DFT results

1. short-circuited capacitor of tetragonal P4mm PbZr0.5Ti0.5O3(001) with TiN(001) electrodes, 17 cation planes thick, ending in (Zr,Ti)O2, ordered alloy, rock-salt TiN strained to fit the film, abrupt single-domain model, at the interface that the polarization points away from: r²SCAN+rVV10 (remark: not checked against measurements; the electrode is strained by up to 5.5%) density of atomic contacts across the interface between film-side Ti and electrode-side N 3.1 per nm², shortest distance from a film titanium atom to an electrode nitrogen atom 2.40 Å, mean contact distance between the film's titanium and the electrode's nitrogen atoms 2.40 Å, contact density N/A for Ti(film)–Ti(electrode) pairs 12.6 per nm², min. Ti–Ti contact length, film to electrode 3.12 Å, average Ti(film)–Ti(electrode) contact distance 3.12 Å